DFT results

homogeneous gas-phase protolytic reaction between NiCl2 and PH3 producing Ni(PH2)Cl and HCl / ωB97M-V//ωB97X-D3(BJ) / Eckart tunneling coefficient of the highest-lying transition state at 100 °C 1 / Eckart tunneling coefficient of the highest-lying transition state at 200 °C 1 / Eckart tunneling coefficient of the highest-lying transition state at 300 °C 1 / Eckart tunneling coefficient of the highest-lying transition state at 400 °C 1
4H-carborundum, complex of a vanadium-for-Si substitution and a Cl-for-C substitution, 4H polytype, charge +2, spin 1, on the quasi-cubic site of C and the quasi-cubic site of Si, about C3v symmetry, nucleus: C with 3 Si at 1.84 to 1.85 Å and 1 V at 1.98 Å, 1.98 Å from the atom with the most spin, mean of 3 alike / r2SCAN on HSE06 geometries / Voronoi atomic spin population ρ 0.006 electrons
an N vacancy near the interface of SiO2 on GaN(1-100), 0.5 Å into the GaN from interface 1 / HISS (remark: one site in one model; a metastable level in HSE06; includes a wider rearrangement of the stack; the same calculation in HSE06 missed its lab check) / ε(+2/+1) − E_VBM, GaN 1.69 eV
monoclinic HfO2 in P21/c, interstitial Fe, in its lowest form at each charge / DD-r2SCAN (remark: not checked against measurements) / (+2/+3) triple donor level above the valence band 2.10 eV / pressure coefficient of the (+3/+2) charge transition level with respect to the valence band edge 0 meV/GPa / d(EC − ET)/dp, +3/+2 level 8 meV/GPa
elementary step Ti(CH3)Cl3* → Ti(CH2)Cl3* + H* on C54-phase TiSi2(111) (Si termination) with H pre-adsorbed at 17.6 per nm², 1.36 nm² surface supercell / RPBE//rev-vdW-DF2 (remark: the layer has a lower arrangement that the search missed; the surface itself rearranges; the layer rearranges into a higher form than its reference, and a lower one may exist; the search may have missed a lower arrangement of the layer; may include a further rebuilding of the surface; the clean surface was searched harder than the layer) / change in transition-state energy from the clean surface, with both energies relative to the gas 1.50 eV
VN(100) from a bare start, with 3.0 N per nm² substituted, each by 3 Cl, removal of one surface atom as VCl4(g), surface unit cell of 0.67 nm² / rev-vdW-DF2//r2SCAN+rVV10 (remark: not checked against measurements; a rebuilt layer, which a real surface needn't reach; an upper bound; its electronic state is in doubt) / removal energy at the easiest site found, with any ligands taken from the surface 2.16 eV
Cl elimination from adsorbed SiH3Cl to adsorbed SiH3 on Si-terminated PtSi(011) (lattice axes b < a < c) carrying 15.8 preadsorbed Si/nm², 1.58 nm² surface supercell / optB88-vdW//rev-vdW-DF2 (remark: the same calculation in rev-vdW-DF2 missed its lab check on clean surfaces' barriers; the search may have missed a lower arrangement of the layer) / activation barrier relative to the adsorbed reactant 0.55 eV / saddle-point energy with respect to the gaseous reactant 0.10 eV
In-Ga-O in the amorphous phase (In:Ga at. ratio 1:5), O atom (bonded to 1 In and 2 Ga; 3.03 Å from the defect) at interstitial H (charge +1; as a hydroxyl; nearest metals Ga at 2.5 Å, Ga at 2.6 Å, In at 2.8 Å, Ga at 2.8 Å and In at 2.9 Å) / LAK on r2SCAN geometries (remark: such values missed their lab check; a learned potential made the glass) / ¹⁷O QCC (C_Q) 5.02 MHz